Computed values

crystal; case; functional; remark; result
non-bridging O bonded to one Al near the a-Al₂O₃/1L MoS₂ interface; 0.3 Å into the amorphous Al2O3 from interface 2, Fermi level at the VBM of monolayer MoS2, against H2 molecules; HISS; "one site in one model; includes a wider rearrangement of the stack; the carrier is trapped on other atoms nearby; not converged with the cell's size; not checked against measurements"; formation energy of the defect in charge state 0 relative to the same site passivated by hydrogen 2.67 eV
trivalent silicon defect bonded to three oxygen atoms near the SiO₂/Si(111) interface in model 2; 1.2 Å deep in amorphous SiO₂ measured from interface 1, Fermi level at the VBM of Si, H₂ molecules as reservoir; HISS; "one site in one model; not checked against measurements"; "formation energy of the defect in charge state +1 relative to the same site passivated by hydrogen 1.60 eV; formation energy of the defect in charge state 0 relative to the same site passivated by hydrogen 2.03 eV"
a C dangling bond (backed by three Si, a C adatom on the hollow site) near the interface of SiO2 on the polar faces of 4H-SiC (model 3); 0.4 Å into the amorphous SiO2 from interface 1, the Si face, (0001), of 4H-SiC against SiO2, Fermi level at the VBM of 4H-SiC, against H2 molecules; HISS; "one site in one model; not checked against measurements"; "formation energy of the defect in charge state +1 relative to the same site passivated by hydrogen 2.18 eV; formation energy of the defect in charge state 0 relative to the same site passivated by hydrogen 2.49 eV; formation energy of the defect in charge state -1 relative to the same site passivated by hydrogen 5.09 eV"
a C dangling bond (backed by three Si) near the interface of Al2O3 on 4H-SiC(0001); 1.1 Å into the 4H-SiC from interface 2, the C face, (000-1), of 4H-SiC against Al2O3, Fermi level at the VBM of 4H-SiC, against H2 molecules; r²SCAN; "one site in one model; not checked against measurements"; "formation energy of the defect in charge state 0 relative to the same site passivated by hydrogen 1.82 eV; formation energy of the defect in charge state -1 relative to the same site passivated by hydrogen 2.76 eV"
near-interface O dangling bond bonded to three Hf for a-HfO₂ on 1L-MoS₂; 2.0 Å into the amorphous HfO2 from interface 1, Fermi level at the VBM of monolayer MoS2, against H2 molecules; HISS; "one site in one model; the carrier is trapped on other atoms nearby; not checked against measurements"; formation energy of the defect in charge state 0 relative to the same site passivated by hydrogen 2.41 eV
threefold-coordinated Si atom bonded to two Si and one O, close to the interface of Hf₀.₅Zr₀.₅O₂/SiO₂ on Si(001); 0.5 Å into the Si from interface 4, the lower (001) face of Si against SiO2, Fermi level at the VBM of Si, against H2 molecules; HSE; "one site in one model; not checked against measurements"; "formation energy of the defect in charge state +1 relative to the same site passivated by hydrogen 1.12 eV; formation energy of the defect in charge state 0 relative to the same site passivated by hydrogen 1.37 eV; formation energy of the defect in charge state -1 relative to the same site passivated by hydrogen 2.47 eV"
Ga dangling bond back-bonded to three As atoms near the Al₂O₃/In₀.₅Ga₀.₅As(110) interface; 0.8 Å into the In0.5Ga0.5As from interface 2, the lower (110) face of In0.5Ga0.5As against Al2O3, Fermi level at the VBM of In0.5Ga0.5As, against H2 molecules; HISS; "one site in one model; not checked against measurements"; "formation energy of the defect in charge state +1 relative to the same site passivated by hydrogen -0.57 eV; formation energy of the defect in charge state 0 relative to the same site passivated by hydrogen 0.86 eV; formation energy of the defect in charge state -1 relative to the same site passivated by hydrogen 2.39 eV"
dangling bond on Si back-bonded to one Ge, one O and one Si near the interface between SiO₂ and Si₀.₅Ge₀.₅(001) strained to the Si lattice; 0.7 Å into the Si0.5Ge0.5 from interface 2, Fermi level at the VBM of Si0.5Ge0.5, against H2 molecules; HSE; "one site in one model; not checked against measurements"; "formation energy of the defect in charge state +1 relative to the same site passivated by hydrogen 0.94 eV; formation energy of the defect in charge state 0 relative to the same site passivated by hydrogen 1.05 eV; formation energy of the defect in charge state -1 relative to the same site passivated by hydrogen 1.91 eV"
near-interface Ge dangling bond with three Ge back-bonds at GeO₂/Ge(001) in model 2; 2.3 Å into the Ge from interface 1, EF at the Ge VBM (p-type limit), against H₂ molecules; HSE; "one site in one model; not checked against measurements"; "formation energy of the defect in charge state +1 relative to the same site passivated by hydrogen 1.10 eV; formation energy of the defect in charge state 0 relative to the same site passivated by hydrogen 0.86 eV; formation energy of the defect in charge state -1 relative to the same site passivated by hydrogen 0.84 eV"
SiO₂/Si₀.₇₅Ge₀.₂₅(110) interface with the Si₀.₇₅Ge₀.₂₅ strained to Si; Si dangling bond (backed by three Si, a centre of the Pb family) near the interface, 0.8 Å into the Si0.75Ge0.25 from interface 2, Fermi level at the VBM of Si0.75Ge0.25, against H2 molecules; HISS; "one site in one model; not checked against measurements"; "formation energy of the defect in charge state +1 relative to the same site passivated by hydrogen 1.14 eV; formation energy of the defect in charge state 0 relative to the same site passivated by hydrogen 1.16 eV; formation energy of the defect in charge state -1 relative to the same site passivated by hydrogen 2.33 eV"
N DB with two Si back bonds near the Si₃N₄/GaN interfaces on the polar faces; 3.3 Å into the amorphous Si3N4 from interface 1, the Ga face, (0001), of GaN against Si3N4, Fermi level at the VBM of GaN, against H2 molecules; HISS; "one site in one model; not checked against measurements"; "formation energy of the defect in charge state +1 relative to the same site passivated by hydrogen 2.28 eV; formation energy of the defect in charge state 0 relative to the same site passivated by hydrogen 2.60 eV"
Si_3≡Si• defect near the interface of the Al₂O₃/SiO₂/Si(001) stack; 0.7 Å into the Si from interface 4, the lower (001) face of Si against SiO2, Fermi level at the VBM of Si, against H2 molecules; HSE; "one site in one model; not checked against measurements"; "formation energy of the defect in charge state +1 relative to the same site passivated by hydrogen 1.12 eV; formation energy of the defect in charge state 0 relative to the same site passivated by hydrogen 1.11 eV; formation energy of the defect in charge state -1 relative to the same site passivated by hydrogen 1.98 eV"